With r2SCAN+U+rVV10 shifted to the HSE06 gap, we obtain for TlCaMnCl<sub>5</sub> (space group C2/c, no. 15) a direct absorption onset at α = 1 μm⁻¹ of 5.42 eV, a computed onset energy in excess of the band gap E<sub>g</sub> of 0.03 eV, a direct absorption onset at α = 10 μm⁻¹ of 5.78 eV, an absorption coefficient at 589 nm from direct transitions of 0.00 per μm and a maximum theoretical PV efficiency for a 0.5-micrometer-thick absorber (direct absorption only) of 0.0 %.

With r2SCAN, we obtain for Nb<sub>2</sub>Pd<sub>8</sub>In (space group C2/m, no. 12) an unscreened Drude plasma energy of 2.80 eV, a minimum unscreened ħω_p over polarizations of 2.45 eV, an opaque-surface solar absorptance α<sub>sol</sub> of 38 %, a daylight transmittance of a 10 nm film of 18 %, a spectral extent of optical hyperbolicity of 0.00 eV and an interband ε<sub>2</sub> averaged over 800–2500 nm of 52.

Calculations on BaVF5 (space group P212121) with r2SCAN+U yield a site-averaged V spin moment (incl. induced contributions) of 2 μ_B.

With r2SCAN, we obtain for Y<sub>4</sub>ZnS<sub>2</sub> (space group Cmcm, no. 63) a maximum ρλ over the transport axes of 38.6 ×10⁻¹⁶ Ω m².

Calculations on Mn<sub>5</sub>Cr(PO<sub>4</sub>)<sub>6</sub> (space group P1, no. 1) with r2SCAN+U yield a local magnetic moment on Cr of -2.38 μ_B.

With r2SCAN+rVV10, we obtain for Ca<sub>2</sub>Au<sub>2</sub>Sb (space group Immm, no. 71) an EFG V<sub>zz</sub> (Ca) of 1.94 ×10²¹ V/m², a η of the EFG at Ca of 0.08, a magnitude of the Ca quadrupole coupling constant of 1.91 MHz, a highest Ca NQR frequency of 0.410 MHz, an EFG V<sub>zz</sub> (Sb) of -19.0 ×10²¹ V/m² and a η of the EFG at Sb of 0.74.

With r2SCAN, we obtain for TaSi<sub>2</sub> (space group I4/mmm, no. 139) a N(E<sub>F</sub>) with SOC of 0.25 per eV per atom and a cohesive energy per atom with spin-orbit coupling (SOC) of 5.98 eV/atom.

With r2SCAN, we obtain for V5Cr4Ru (space group P4/mmm) a volume magnetization μ<sub>0M</sub> of 0.18 T and a Fermi-level spin polarization of -63 %.